Computed values

Compound & Symmetry & System & Functional & Remark & Result \\
\hline
an extra Sc atom in amorphous Si2N2O & - & charge +1, mean over cells & DFT-r2SCAN & a learned potential made the glass & q$_{Bader}$(Sc) at the migration saddle 1.90 e; transition-state total magnetic moment for migration 0.0 μB; nearest-neighbor distance of Sc at the transition state of migration 2.04 Å; transition-state strain energy of the glass matrix for migration 5.31 eV \\
Al2O3 & R-3c & cleavage through a sheet of Sc on Al sites in the (01-12) plane, corundum-type structure, 2.05 Sc per nm² or 1 per 2 primitive cells of the plane, neutral cell, cut between atomic planes 1.35 Å apart, with O outermost on both sides, with Sc on the relaxed surface after cleaving & DFT-r2SCAN & - & net Bader charge of scandium 2.07 e; shortest Sc-O interatomic distance 1.91 Å; z(Sc) − z(topmost host atom) -0.12 Å \\
ZrN (zirconium(III) nitride) & No. 225 & vacancy-assisted Sc migration, on Zr's site, paired with a vacancy of Zr & DFT-r2SCAN & - & Bader charge on Sc at the saddle point 1.66 e; transition-state scandium magnetic moment 0 μB; defect relaxation volume in the saddle-point configuration 2.8 Å³; minimum Sc-N distance at the transition state 2.14 Å; minimum Sc-Zr distance at the transition state 2.68 Å \\